At the r²SCAN level, HgGa2O4 (space group Fd-3m) shows a r2SCAN electron-phonon coupling constant λ at a doping of 0.05 electrons per atom of 0.183, a logarithmic average phonon frequency ω<sub>log</sub> at a doping of 0.05 electrons per atom in r2SCAN of 28.0 meV, a r2SCAN-based critical temperature for superconductivity in anisotropic theory under n-type doping of 0.05 electrons per atom of 0.0 K and a r2SCAN superconducting transition temperature at a doping of 0.05 electrons per atom of 0.0 K. According to HSE, orthorhombic BaSbTe<sub>3</sub> (space group No. 19) has a theoretical bandgap energy of 0.89 eV. At the r2SCAN, with HSE06's ε∞ level, Ag2MnSiS4 (space group I-4) shows a maximum thickness-extensional electromechanical coupling k_t² of 1.7 %, a maximum piezoelectric voltage constant g<sub>33</sub> of 120.0 mV m/N, a (e<sub>31</sub>,f²/ε)_max of 2.7 GPa and a maximum thickness-shear electromechanical coupling coefficient k² of 9.6 %. According to r2SCAN+rVV10, with independent particles, tetragonal TaNb<sub>4</sub>C<sub>4</sub> (space group No. 87) has a film k at 193 nm of 2.27 and a Re(ñ) of the film at 193 nm of 2.23. At the r²SCAN level, orthorhombic YHf<sub>2</sub>N<sub>2</sub>(001) surface (space group No. 71) shows a surface energy of 1.90 J/m². At the GGA-PBEsol level, orthorhombic V<sub>2</sub>BC(101) surface (space group No. 63) shows a WF of 4.52 eV. At the r2SCAN, with independent particles level, orthorhombic Sc<sub>5</sub>SbSe<sub>4</sub> (space group No. 71) shows a film k at 365 nm of 1.24 and a Re(ñ) of the film at 365 nm of 2.33. At the optB86b-vdW level, orthorhombic NbTe<sub>3</sub> (space group No. 63) shows a net spin moment of 0.00 Bohr magnetons per atom.